Computed values

- Mo(110) with a terrace Br coverage of 3.6 nm⁻², etch step *MoBr2 + *Br → MoBr3(g) (the Mo is an adatom, and takes Br from the terrace), cell area 1.12 nm²: r2SCAN+rVV10 (remark: not checked against measurements; a higher saddle may lie on the way; a lower path may exist; other bonds change too) kinetic barrier 0.82 eV, reverse barrier from the adsorbed products 0.41 eV
- an isolated pair of neutral P and Ru atoms, lowest electronic state found, head-on collision, by centre-of-mass energy: scalar-relativistic ωB97M-V (remark: not checked against measurements) distance of closest approach at 1000 eV 0.535 Å, distance of closest approach at 3000 eV 0.3642 Å
- diamond cubic Si (Fd-3m), interstitial Ti, charge +2, spin 1, about C3v symmetry, nucleus: Ti with 10 Si at 2.48 to 2.81 Å, part of the defect and with the most spin: DD-PBE0 on HSE06 geometries spin density integrated over the atom's Voronoi cell 1.136 electrons
- polar Pca2₁ HfO$_{2}$ containing Sm on 6.25% of cation sites together with compensating O-site vacancies on 1.56% of O sites, fully relaxed at zero stress, one Hf$_{30}$Sm$_{2}$O$_{63}$ special quasirandom structure, uniform switching path that exchanges the polar and spacer layers: r2SCAN+rVV10 (remark: another path to the same state is lower; 4f levels left out) saddle-point volume per cation site 35.56 Å^3, calculated energy gap (at the transition state) 3.97 eV
- α-cristobalite SiO2(101) with 4.9 single silanols per nm², after replacing 3.7 OH per nm² by F, 1.63 nm² cell: r2SCAN+rVV10 Q$_{Bader}$ (mean) of added F bound to 1 Si -0.86 e, average F–Si bond length of added F bonded to 1 Si 1.571 Å
- gas-phase reaction Hf(tBu)(OMe)3 → Hf(OMe)3 + tBu: a collision-limit estimate on PBE0-D3(BJ) (remark: not checked against measurements) upper bound on log10(k∞/s⁻¹) at 200 °C -6.4, upper bound on log10(k∞/s⁻¹) at 300 °C -1.5, upper bound on log10(k∞/s⁻¹) at 400 °C 1.9
- Cl substituting for Ni at the Σ3 (112)[1-10] symmetric tilt grain boundary in CsCl-type NiAl, 1.24 solute atoms per nm²: RPBE (remark: not checked against measurements) lowest segregation energy relative to the same kind of site in bulk NiAl (negative if bound) -0.53 eV
- reaction Al(CH3)2(Cp)* → Al(CH3)2* + (Cp)* on Al/Ir-terminated IrAl(110): RPBE//rev-vdW-DF2 reaction barrier measured from the adsorbed reactant 0.46 eV, energy of the activated complex relative to the reactant in the gas phase -0.73 eV